- LiCeCu2P2 (P-3m1): MACE-MPA-0 (machine-learned potential) volume 15.7 Å³/atom
- Sr3TaTi2O9 (P-3m1), neutral strontium vacancy (V_Sr) (site 2 of 2), pure-element reservoirs, 30-atom supercell: SevenNet-0 (machine-learned potential) defect formation energy 3.17 eV